Crystal  Space group  Case  Theory  Remark  Result  experiment
α-germanium nitride  -  Cr_Ge (site 2 of 2), 1-in-12 replacement  PBEsol  doubtful: two programs disagree under PBEsol  largest spin moment on one atom 1.521 μB  -
Ta₂RuCo₅  Cmmm  -  rev-vdW-DF2  doubtful: it includes the strain energy of another functional's geometry  formation energy -0.25 eV per atom  -
La₂Mn₂O₃Se₂ (100) surface  I4/mmm  slab thickness = 8.1 Å  WC  not the ground state  net magnetic moment 0.83 μB per atom  -
HfTi3C2N2  P4mm  -  HSE06  doubtful: it includes the strain energy of another functional's geometry  formation energy -1.39 eV per atom  -
pyrite-type SiN₂  -  -  rSCAN  -  median energy of the optical transitions 11.29 eV  -
hcp gold  -  -  mBEEF  -  density of states within about 0.2 eV of the Fermi level 0.295 states/eV per atom; mean Fermi velocity 12.87 10⁵ m/s  -
Ga₃Se₂S  P3m1  As_Se (site 4 of 4), 1-in-12 replacement  r²SCAN+rVV10  -  calculated widest gap near the Fermi level 0.820 eV; calculated gap between filled and empty levels 0.000 eV  -
silica  Ibam  H_O (site 1 of 2), 1-in-36 replacement  HSE06  -  calculated widest gap near the Fermi level 3.696 eV; calculated gap between filled and empty levels 2.804 eV; net spin moment of the cell 1 μB; largest spin moment on one atom 0.135 μB  undoped SiO2 (amorphous, fused silica): band gap = 9.0 eV (298 K)